Computed values

Task: estimate the DFT-LDA result for Sc2Pd2Pb (P4/mbm) (remark: doubtful).
Answer: density of states within about 0.2 eV of the Fermi level 0.526 states/eV per atom

Q: What does HISS give for L12 TiIr3 (Pm-3m) (at 4 GPa)?
A: The density of states within about 0.2 eV of the Fermi level is 0.405 states/eV per atom and the mean Fermi velocity is 6.284 10⁵ m/s.

Task: estimate the LDA+SOC result for In2Te (P63/mmc) (on the lattice of In2Se).
Answer: density of states within about 0.2 eV of the Fermi level 0.412 states/eV per atom

Task: estimate the HSE result for Hf2GaC (R3m) (under an applied pressure of 4 GPa) (remark: doubtful: the average over energy may be far from the value at the Fermi level itself, and can even change the other way).
Answer: density of states within about 0.2 eV of the Fermi level 0.188 states/eV per atom

Task: estimate the GGA-PBEsol result for Hf6SnBi2 (P-62m) (+3% uniaxial deformation along [0001], cell otherwise fixed).
Answer: density of states within about 0.2 eV of the Fermi level 0.396 states/eV per atom, energy relative to the unstrained cell 9.277 meV/atom and uniaxial stress, positive in tension 4.347 GPa

Task: estimate the WC result for Hf3NbN (Pm-3m).
Answer: density of states within about 0.2 eV of the Fermi level 0.551 states/eV per atom

Q: What does r²SCAN give for CuCo3Al2 (P4/mmm) (remark: doubtful: it relaxed to a cell whose proportions differ from the given one's by over 8%)?
A: The density of states within about 0.2 eV of the Fermi level is 0.367 states/eV per atom, the spin polarisation near the Fermi level is -8.96 %, the shear modulus (Hill average) is 95.00 GPa, the Young's modulus (Hill average) is 238.5 GPa, the elastic constant C11 is 287.4 GPa and the elastic constant C12 is 88.64 GPa.

Task: estimate the BEEF-vdW result for Ba4PdCuZn2 (P-6m2).
Answer: density of states within about 0.2 eV of the Fermi level 0.904 states/eV per atom

Task: estimate the DFT-LDA result for SrMoO3 (Imma) (ε_[001] = +0.75%, uniaxial) (remark: doubtful).
Answer: density of states within about 0.2 eV of the Fermi level 0.387 states/eV per atom

Task: estimate the DFT-LDA result for Te3Se4 (C2/m) (at 1.5 GPa) (remark: doubtful: it relaxed to a cell whose proportions differ from the given one's by over 8%).
Answer: density of states within about 0.2 eV of the Fermi level 0.411 states/eV per atom

Q: What does HSE give for SrCoCuZn (R3m) (on the lattice of SrPdCuZn)?
A: The density of states within about 0.2 eV of the Fermi level is 0.480 states/eV per atom, the spin polarisation near the Fermi level is -22.36 % and the largest spin moment on one atom is 1.993 μB.

Task: estimate the r²SCAN result for La4RhLi3 (Pmm2) (lattice fixed to that of La4RhCu3).
Answer: density of states within about 0.2 eV of the Fermi level 0.908 states/eV per atom, shear modulus (Hill average) 5.66 GPa, Young's modulus (Hill average) 16.17 GPa, Poisson's ratio (Hill average) 0.428, longitudinal speed of sound in a polycrystal 2.819 km/s and transverse speed of sound in a polycrystal 0.997 km/s

Q: What does WC give for IrRhSi2 (P2_1/m) (+1% equibiaxial strain in (010)) (remark: doubtful: the average over energy may be far from the value at the Fermi level itself, and can even change the other way)?
A: The density of states within about 0.2 eV of the Fermi level is 0.322 states/eV per atom.

Task: estimate the HSE result for Sc3Sn (Pm-3m).
Answer: density of states within about 0.2 eV of the Fermi level 1.700 states/eV per atom and mean Fermi velocity 2.552 10⁵ m/s

Q: What does rMS-RPBEl give for AlB2 (P6/mmm) (shear strain of +3.6% between the [11-20] and [1-100] directions)?
A: The density of states within about 0.2 eV of the Fermi level is 0.127 states/eV per atom, the energy relative to the unstrained cell is 8.105 meV/atom and the shear stress is 8.392 GPa.

Task: estimate the r2SCAN+D3(BJ) result for CdCu4In (F-43m).
Answer: density of states within about 0.2 eV of the Fermi level 0.385 states/eV per atom